First-principles data

- orthorhombic magnesium tungstate in Cmcm: r2SCAN calculated density 5.70 g/cm³, ΔE vs. competing phases 58 meV per atom, cohesive energy (E_coh) 6.10 eV atom⁻¹ [lab value: MgWO4 (P2/c): density 6.89 g/cm³]
- orthorhombic W2CrB6 in Cmcm, nonmagnetic calculation: PBE theoretical E_gap 0.00 eV